Simulation summary

Calculations on the initial uptake of HfCl4 after the inhibitor (dimethylamino)trimethylsilane (100 Pa; a layer with a one-molecule gap in each cell wherever it stays) on Cu₂O(100) model of Cu native oxide with 5.6 bridging OH nm⁻² compared with amorphous SiO₂ with 4.1 OH nm⁻² (precursor supplied at 10 Pa) with transition-state theory on optB88-vdW//r²SCAN+rVV10 (no better than guessing on published processes) (remark: r2SCAN+rVV10 missed its lab check on sticking probabilities; first steps on ideal surfaces, not a film's selectivity; one patch of a glass that a learned potential made; the slab has a lower form; this approach missed its lab check on selectivity; uptake on SiO2 may be too high) yield a lg of the uptake rate on surface-oxidised Cu relative to that on SiO₂, at 150 °C of 0.4 and a lg of the uptake rate on surface-oxidised Cu relative to that on SiO₂, at 250 °C of 0.5.